crystal & symmetry & case & functional & remark & result \\
\hline
β-gallium oxide & - & N on the O site (NO), 3-coordinate O site, mean O–Ga bond length 1.87 Å, spin-only moments 1 μB (charge 0) and 0 μB (charge -1), charge -1 in a higher-lying local minimum & DD-r²SCAN & the host also self-traps holes; such values missed their lab check & vertical emission energy for radiative capture of a hole by the defect in charge state -1 2.70 eV; vertical absorption energy for exciting a valence band electron to the defect at charge 0 5.01 eV \\
gas-phase reaction cyclo[C(CH2)CHCHCHCH] → cyclo[C(CH)CHCHCHCH] + H & - & - & a collision-limit estimate on ωB97M-V//PBE0-D3(BJ) with Lindemann falloff & not checked against measurements & log₁₀ k_ub (s⁻¹), upper bound at T = 300 °C and p(N2) = 100 Pa -25.6 \\
the reaction RhCl(CO)2* → Rh(CO)2* + Cl* on Si-terminated MnP-type RhSi(011) (axes b < a < c) & - & - & rev-vdW-DF2 & it probably has a faster way to split & Rh-Cl separation at the saddle point for the dissociating bond 3.19 Å; magnitude of the imaginary frequency at the transition state in the rigid-slab approximation 32 1/cm; total net Bader charge of the adsorbed species in the TS geometry -1.21 e; ΔE_ZPE‡ for the forward reaction -0.01 eV \\
the reaction BHN(C(CH3)(NCH3))(CH3)* → Me-amd* + BH* on Ru(10-15) & - & Me-amd: N,N'-dimethylacetamidinate & harmonic transition-state theory on rev-vdW-DF2 & this method missed its lab check on barriers; the barrier may be far too high, as the path may not begin at the reactant's lowest pose & log10 of the reverse rate coefficient in s⁻¹ per surface site at 300 °C, for unit coverages of the reacting species 5.0 \\
pristine Al(111) & - & surface Al atom (bonded to 6 Al, and to Cl of the adsorbate; 0.3 Å above the adsorbate-free surface's top heavy atom) beside the adsorbed product of the step MoO2Cl2 → MoO2Cl* + Cl*, 0.91 nm⁻² coverage & RPBE ΔSCF on r²SCAN+rVV10 geometries & its lab check passed, but had no case like this; not fully relaxed in its magnetic state; the product may have lower forms & binding energy of the Al 2p3/2 photoemission line (zero at the Fermi level, calibrated using one measured line) 73.09 eV; ΔE_B(Al 2p3/2) relative to the substrate line 0.44 eV \\
scandium trialuminide & Pm-3m, No. 221 & Li on the Sc site (LiSc), rich limits from the elemental reference phases or the onset of spontaneous vacancy formation, neglecting secondary compound phases & RPBE on r²SCAN geometries & not checked against measurements & Li impurity formation energy in the Al-rich limit, referenced to bulk Li -0.28 eV; Li impurity formation energy in the Sc-rich limit, referenced to bulk Li 1.47 eV \\
β-Si3N4(0001) slab terminated by 6.0 NH2 and 6.0 NH per square nanometer of surface & - & Si atom (in C2H6ClSi; bonded to 2 C and Cl, and to N of the surface) of the adsorbed product of the step N-H* + SiMe3Cl → N-SiMe2Cl* + CH4, 0.67 nm⁻² coverage & PBEsol ΔSCF on r²SCAN+rVV10 geometries & not checked against measurements; the product may have lower forms & Si 2p3/2 BE shift referenced to Si attached to 3 C and one Cl in chlorotrimethylsilane vapor -1.50 eV \\
the reaction HCN* → CH* + N* on Si-terminated CoSi2(111) & - & - & harmonic transition-state theory on r²SCAN+rVV10//rev-vdW-DF2 & the same calculation in rev-vdW-DF2 missed its lab check on barriers & decadic logarithm of the forward rate coefficient in s⁻¹ at 200 °C -11.7; decadic logarithm of the forward rate coefficient in s⁻¹ at 300 °C -7.3; decadic logarithm of the forward rate coefficient in s⁻¹ at 400 °C -4.3; base-10 logarithm of the reactive sticking coefficient at 300 °C -10.6 \\
zinc sulfide & F-43m, No. 216 & glide on (111) with slip vector 1/6[11-2], glide set, n-type, free carriers 2×10²⁰ /cm³ & r2SCAN & not checked against measurements & unstable stacking energy, atoms relaxed only perpendicular to the fault plane 771 mJ/m²; u_max/u_slip on the γ-line, with relaxation only perpendicular to the slip plane 0.5; theoretical shear strength from the maximum slope of the γ-surface slip path, with relaxation only perpendicular to the slip plane 11.72 GPa; GSFE at full slip (normal relaxation only) 14.2 mJ/m² \\
hydroxylated monoclinic HfO2(-111), with 2.3 terminal OH and 2.3 bridging OH per nm² & - & reaction O-Hf(NMe2)3* → O-Hf(NMe2)(NMeCH2)* + HNMe2 (hydrogen transfer between ligands; following O-H* + Hf(NMe2)4 → O-Hf(NMe2)3* + HNMe2; the grafted Hf is bonded to two O of the surface), 1.31 nm² cell & r²SCAN+rVV10 & - & ΔZPE‡ -0.13 eV; ΔZPE of reaction (to separated products) 0.00 eV \\
gas-phase dissociative electron attachment e⁻ + WCp(CO)(NO) → WCp(CO)⁻ + NO & - & - & PBE0-D3(BJ)//ωB97X-D3(BJ) & not checked against measurements; a ground state's spin is unsure & thermochemical onset at 0 K 2.90 eV \\
first intermediate in the aqueous cleavage of the Si-O bond of SiF3-OB(OH)3⁻ (a cluster model of borosilicate glass) by water & - & 3 further explicit waters, in pure water, associative path; at this point: adduct & B3LYP-D4/C-PCM & - & Si-O bond distance (bond to the leaving group) 1.599 Å \\
hafnon (hafnium silicate) & - & B on the Hf site (BHf) & DD-RSH-CAM & this method missed its lab check & highest thermodynamically stable charge state 3 e; lower limit of the stable charge states -1 e \\
isolated system of one neutral hafnium atom and one neutral lead atom & - & lowest electronic state found, unrestricted calculation & scalar-relativistic PBE0 & unlike r2SCAN's & number of spin-up minus spin-down electrons with the atoms 1.2 Å apart 2; number of spin-up minus spin-down electrons with the atoms 1.5 Å apart 0.00 \\
cluster of 4 Ag atoms on the clean Ta termination of θ-TaN(0001) & - & unreacted on the surface & RPBE & the same calculation in r2SCAN+rVV10 missed its lab check & energy of the heaped or upright form less the flat-lying form 0.84 eV \\
iridium & Fm-3m, No. 225 & substitutional Sb on the Ir site at the (111) intrinsic stacking fault & r2SCAN & this method missed its lab check & Δγ per 1% of sites (dilute random solution estimate) -17.7 mJ/m² \\
bilayer Ga2S3 in the α-In2Se3 structure with oppositely polarized layers (octahedral sides inward, AbBcA BaCcB stacking) & - & sites labeled bottom to top, uppercase for anions and lowercase for cations & HSE06 on r²SCAN+rVV10 geometries & not checked against measurements & theoretical E_g 2.7 eV \\
ferroelectric LiTaO3 & R3c & interstitial W & HSE06 & a lower state may be missing; spin-orbit coupling matters here, and is left out; less sure for a partly filled d or f shell; an unsure finite-size correction; the host's gap is unsure; the guest may have taken a host atom's site; this method missed its lab check & transition level ε(+6/+5) measured from the VBM 3.08 eV; transition level ε(+6/+5) measured down from the CBM 2.41 eV \\
HfCp(NMe2)3 adsorbed on bare Co(0001) & - & coverage 0.68 per nm², intact & r²SCAN+rVV10 & - & length of the shortest adsorbate-to-surface N-Co bond 2.13 Å; largest change in Hf-N bond length on adsorption 0.109 Å; largest change in Hf-C bond length on adsorption 0.061 Å; largest change in C-N bond length on adsorption 0.021 Å \\
bare a-InGaZnO4 & - & C atom (in C5HF6O2; bonded to 3 F and C; one of 2 alike) of reacted hexafluoroacetylacetone (enol) (split into C5HF6O2 (on In and Zn) and H (on O)), 0.86 nm⁻² coverage & HSE06 ΔSCF on r²SCAN+rVV10 geometries & not checked against measurements; one small patch, and a learned potential made the glass; other products may be lower; less sure, as electrons probably drifted into a level that the hole pulls down & C 1s binding energy shift relative to gas-phase Hhfac (C bonded to 3 F and C, at 1.32, 1.34, 1.35 and 1.54 Å from its heavy neighbors) -0.55 eV \\
SiCl2_ad → SiCl_ad + Cl_ad on the (010) facet of ScSi terminated by both Sc and Si (axis lengths c < a < b) & - & - & RPBE//rev-vdW-DF2 & not checked against measurements; the program warned about an electronic state; a bond is so stretched that an adsorbate may be little more than its pieces & Δ_rE for separately adsorbed species -1.27 eV \\
titanium-doped ZrO2, antipolar orthorhombic phase (Pbca), dopant concentration 6.25% of cation sites & - & coherent with the (001) plane of the polar phase at -2% biaxial strain, in its own most stable orientation, one SQS supercell (Zr30Ti2O64) & r²SCAN+rVV10 & not checked against measurements & total energy difference with respect to the Pca2_1 ferroelectric film -34.9 meV per formula unit \\
bimolecular gas-phase exchange Ga(CH3)3 + SiCl4 → Ga(CH3)2Cl + SiCl3CH3 & - & - & r²SCAN-D4//ωB97X-D3(BJ) & not checked against measurements & ΔH‡(298 K) relative to separated reactants on the singlet surface 97.7 kJ mol⁻¹ \\
vacuum-separated Hf0.5Zr0.5O2 (100) slab containing 8 cation planes and constructed from the tetragonal structure (space group P42/nmc) & - & top and bottom each with 3 NH instead of O per 37 Å² cell, alternating atomic layers of Hf and Zr, (hkl) in the 3.6 × 3.6 × 5.2 Å setting & HSE06 on r²SCAN+rVV10 geometries & not checked against measurements & energy of the parent bulk crystal relative to the bulk monoclinic (P21/c) phase 124.3 meV per cation \\
anatase TiO2 co-doped with 1 Sc and 1 V on Ti sites per 8 formula units & - & most stable of the configurations tested, unstressed P-42m structure & r²SCAN+rVV10 & not checked against measurements & smallest lattice constant 3.771 Å; intermediate lattice parameter 3.771 Å; maximum lattice parameter 9.653 Å; V per formula unit 34.32 Å^3; maximum deviation of the atoms from their ideal crystallographic positions 0.13 Å \\
gaseous Ru(acac)2(CO)2 & - & name: bis(acetylacetonato)dicarbonylruthenium & ωB97M-V without VV10//ωB97X-D3(BJ) & - & dipole moment 2.97 D \\
gaseous GaMe(NMe2)2 & - & name: bis(dimethylamido)(methyl)gallium & ωB97M-V//ωB97X-D3(BJ) & - & N 2p contribution to the orbital from which the electron is removed in vertical ionisation 77 %; H 1s contribution to the orbital from which the electron is removed in vertical ionisation 18 %; rms radius of the hole orbital for vertical ionization 2.3 Å \\
gas-phase DEA pathway of Ta(OH)2 with Ta(OH)⁻ as the ionic fragment and OH as the neutral fragment & - & - & PBE0-D3(BJ)//ωB97X-D3(BJ) & not checked against measurements; a ground state's spin is unsure & thermochemical onset at 0 K 5.19 eV \\
isolated system of one neutral magnesium atom and one neutral silicon atom & - & lowest-energy state found, classical scattering from the repulsive branch, Mg incident on Si at rest, as a function of laboratory energy & scalar-relativistic r²SCAN & not checked against measurements & S_n(E = 187 eV) 235 eV Å²; S_n(E = 560 eV) 383 eV Å²; S_n(E = 1865 eV) 560 eV Å²; S_n(E = 5596 eV) 661 eV Å² \\
amorphous indium gallium oxide with an atomic In:Ga ratio of 1:5 & - & 20 non-hydroxyl O atoms (those within 4 Å of the defect) at an O vacancy holding two H (charge +2; as one H on metal and a hydroxyl; the missing O was bonded to 1 In and 3 Ga; nearest metals Ga at 1.9 Å, Ga at 2.2 Å, Ga at 2.3 Å, In at 2.5 Å and Ga at 3.6 Å) & r2SCAN & not checked against measurements; a learned potential made the glass; without the cell's charged background, about 0.2 eV higher per unit of positive charge & mean O 1s binding energy shift in the initial-state approximation, relative to the same atoms without the defect 0.29 eV \\
α-cristobalite SiO2(101) with 4.9 single silanols per nm² & - & C atom (in a molecule with no bond to the surface; bonded to 3 H and C) of intact adsorbed butanal, coverage 0.61 per nm² & r²SCAN ΔSCF on r²SCAN+rVV10 geometries & its lab check passed, but had no case like this; at best metastable, as a reacted form is lower & C 1s binding energy (referenced to the vacuum level of the adsorbate-free surface, calibrated to one measured line) 290.44 eV \\
the reaction SiHI2* → SiI2* + H* on Ni/Si-terminated NiSi(111) & - & - & harmonic transition-state theory on r²SCAN+rVV10//rev-vdW-DF2 & the same calculation in rev-vdW-DF2 missed its lab check on barriers; the surface itself rearranges; no saddle, as the path falls straight to the products & decadic logarithm of the forward rate coefficient in s⁻¹ at 200 °C 12.9; decadic logarithm of the forward rate coefficient in s⁻¹ at 300 °C 13.0; decadic logarithm of the forward rate coefficient in s⁻¹ at 400 °C 13.0 \\